First-principles data

At the r2SCAN+rVV10 level, CsRbMgGeTe4 in C2 shows an E of 16 GPa.
According to r2SCAN+rVV10, AgHgCdInS4 in I-4 has an E of 40 GPa.
At the r²SCAN level, Y2Ag7O2Br7Cl2 in I4/mmm shows an E of 37 GPa.
According to r²SCAN, BiScCl6 in P-31c has an E of 11 GPa.
According to r²SCAN, CaHf6TiCo6PtSb7As in R3m has an E of 183 GPa.
According to r2SCAN+U, CuBe4CoO6 in R-3m has an E of 301 GPa.
According to r2SCAN+U, Gd3BiTi4O14 in P21 has an E of 201 GPa.
At the r²SCAN level, Hf8Ti3Ta5Al12 in P6mm shows an E of 252 GPa.